Calculated properties

[r2SCAN+rVV10] a free-standing (110) film of 2 cation layers cut from tetragonal (P42/nmc) HfO2, indexed on a 3.6 × 3.6 × 5.2 Å cell, in-plane lattice relaxed, with areas as cut, bare (remark: not checked against measurements; the film left that phase as it relaxed, and what it became depends on the search): separation of cation layers 1 and 2 (layer 1 outermost, mean of the two faces) = 2.390 Å
[PBEsol on rescaled r2SCAN geometries] PtAl₂ (space group Fm3̄m), migration of the argon interstitial, at the energy minimum Ar displaces one Pt atom and sits on its lattice site (remark: not checked against measurements; the lowest interstitial has a host atom off its site, which may take a high barrier to reach; in the undisturbed crystal it would dissolve less, bind to vacancies much more strongly and perhaps move faster; reaching this path from the most stable site may cost more): E_m (3D diffusion, without ZPE) = 1.64 eV
[r²SCAN] amorphous mixed oxide of indium, gallium and zinc in the atomic proportions 1:2:1, 18 In atoms, quenched sample no. 6, free of defects (remark: not checked against measurements; a learned potential made the glass): initial-state In 1s XPS shift (std. dev. over atoms) = 0.32 eV, lowest In 1s core-electron binding energy (CEBE) shift from the site average in the initial-state picture = -0.66 eV, maximum ΔE_B(In 1s) (initial-state, relative to the atoms' mean) = 0.65 eV
[HISS] low quartz (SiO₂), S(O)-Liᵢ complex, total magnetic moment 1 μB for q = 0 and 0 μB for q = -1 (remark: one charge is never the lowest (negative U); such values missed their lab check): emission linewidth at 0 K for hole capture by the -1 charge state = 0.66 eV
[r2SCAN+rVV10] polar orthorhombic Hf₀.₅Zr₀.₅O₂(001) thin film (space group Pca2_1) with silicon-terminated CoSi₂(001) top and bottom electrodes shorted together, 8 cation planes thick, ordered alloy, fluorite-type CoSi2 strained to fit the film, abrupt single-domain model, polarization counted from cubic fluorite, with 1/2 O added and 1/2 H added for each outermost cation at its top interface, polarized toward the top interface (remark: not checked against measurements; the electrode is strained by up to 5.1%; an electrode reconstructed; electrons in the film probably pin an interface's barrier): Δ(E_CBM − E_F) at the top interface relative to the stoichiometric termination = -1.13 eV
[harmonic transition-state theory on rev-vdW-DF2] reaction Rh(Me-amd)(CO)₂* → Rh(CO)₂* + Me-amd* on Rh(111), Me-amd: N,N'-dimethylacetamidinate (remark: this method missed its lab check on barriers; a ligand is bound by another atom than usual): log10 of the rate constant of the forward reaction in s⁻¹ at 200 °C = 9.7, log10 of the rate constant of the forward reaction in s⁻¹ at 300 °C = 10.1, log10 of the rate constant of the forward reaction in s⁻¹ at 400 °C = 10.5, log10 of the reverse rate coefficient in s⁻¹ per surface site at 300 °C, for unit coverages of the reacting species = 9.1
[r2SCAN ΔSCF on r2SCAN+rVV10 geometries] bare TiSi₂ (001) substrate (C54 phase), F atom (bonded to C; one of 7 alike) of intact adsorbed octafluorocyclobutane, adsorbate coverage of 0.64 per nm² (remark: its lab check passed, but had no case like this; the thin slab distorts; the surface is metastable, as it has a lower form; at best metastable, as a reacted form is lower; a charge-transfer final state, so the main line may lie higher): F 1s core-level binding energy (CLBE, Fermi-level reference, aligned to one measured peak) = 688.98 eV
[ωB97X-D3(BJ)] homogeneous gas-phase silylation step CuI + SiHCl₃ → Cu(SiCl₃) + HI: entropy of activation at 298 K and 1 bar (singlet pathway, from separated reactants) = -133.4 J/(mol K), zero-point energy of the singlet transition state relative to the separated reactants = -7.8 kJ/mol